Within r2SCAN+rVV10, Au3Tl3P2 (R-3m) is found to have a formation energy from the elements of 0.0 eV atom⁻¹.

BaSrPb (Pnma) was studied in r2SCAN+rVV10, where its magnetic moment per atom equals 0.0 μB/atom.

Cs2HI3Cl2 (C2/m) was studied in DFT (r2SCAN), where its V/N equals 41 Å³/atom.

Within at 0 K, the Pockels tensor, elpasolite Cs2NaBiF6 is found to have a largest component of the clamped Pockels tensor of 0.00 pm/V, a largest clamped electro-optic figure of merit n³r/ε with ε along the field of 0.00 pm/V and a n³r^S in the optimum orientation of 0.0 pm/V.